Computed values

AsTeSe (C2/m, monoclinic)
functional: r2SCAN+rVV10
density: 5.52 g/cm³
energy above competing phases: 38 meV/atom
cohesive energy: 2.80 eV/atom

calcium metaborate (P63, hexagonal)
functional: r2SCAN
density: 3.34 g/cm³
energy above competing phases: 35 meV/atom
cohesive energy: 6.56 eV/atom
experiment: CaB2O4 (II, Pccn): density = 2.885 g/cm³ (high-pressure form made at 12-15 kbar)

Li3Ba4ZrSi4 (P-42m, tetragonal)
functional: r2SCAN+rVV10
density: 3.85 g/cm³
energy above competing phases: 71 meV/atom
cohesive energy: 3.69 eV/atom
states at Fermi level: 0.62 per eV per atom

Mn4Rh3Pd2Hg3 (Pmmm)
functional: r2SCAN
density: 11.25 g/cm³
energy above competing phases: 27 meV/atom
cohesive energy: 3.56 eV/atom
states at Fermi level: 0.43 per eV per atom

BaInSe (P4/nmm)
functional: r2SCAN+rVV10
density: 5.45 g/cm³
energy above competing phases: 109 meV/atom
cohesive energy: 4.01 eV/atom
states at Fermi level: 0.08 per eV per atom

Ti3Te2O12 (P-31c, trigonal)
functional: r2SCAN
density: 4.97 g/cm³
energy above competing phases: 48 meV/atom
cohesive energy: 5.25 eV/atom

Cs2MgBr4 (I4/mmm, tetragonal)
functional: r2SCAN
density: 3.90 g/cm³
energy above competing phases: 9 meV/atom
cohesive energy: 3.13 eV/atom

Ba6AgS5 (C2/m)
functional: r2SCAN+rVV10
density: 4.54 g/cm³
energy above competing phases: 81 meV/atom
cohesive energy: 4.66 eV/atom
states at Fermi level: 0.61 per eV per atom

CdSi20As2 (P-3m1, trigonal)
functional: r2SCAN
density: 2.78 g/cm³
energy above competing phases: 52 meV/atom
cohesive energy: 4.34 eV/atom

orthorhombic CaHfO3 (Pnma)
functional: r2SCAN
density: 6.99 g/cm³
energy above competing phases: -38 meV/atom
cohesive energy: 7.07 eV/atom

Mn2GeO6 (Pmma, orthorhombic)
functional: r2SCAN
density: 5.57 g/cm³
energy above competing phases: 1 meV/atom
cohesive energy: 4.99 eV/atom

SrGdCuSe3 (Pnma, orthorhombic)
functional: r2SCAN+rVV10
density: 6.17 g/cm³
energy above competing phases: -43 meV/atom
cohesive energy: 4.87 eV/atom

ScIrGa (Pnma)
functional: r2SCAN
density: 10.02 g/cm³
energy above competing phases: 10 meV/atom
cohesive energy: 5.60 eV/atom
states at Fermi level: 0.50 per eV per atom

PdSi (I4/mmm)
functional: r2SCAN
density: 5.66 g/cm³
cohesive energy: 4.58 eV/atom
states at Fermi level: 0.506 per eV per atom
experiment: PdSi (Pnma): density = 7.69 g/cm³

MgBeTe2 (I-42d)
functional: r2SCAN
density: 4.32 g/cm³
energy above competing phases: 39 meV/atom
cohesive energy: 3.24 eV/atom

SbS2 (P-3m1, trigonal)
functional: r2SCAN+rVV10
density: 4.38 g/cm³
energy above competing phases: 117 meV/atom
cohesive energy: 3.13 eV/atom
states at Fermi level: 0.54 per eV per atom